First-principles data

crystal; symmetry; functional; direction-averaged hole mass mh (harmonic mean) [m₀]
Na2BaSnBr6; R3; vdW-DF; 2.761